r²SCAN gives MnSnSb (010) [Fmmm, orthorhombic] (half a layer of Sb termination above Sn) a work function of 4.6 eV.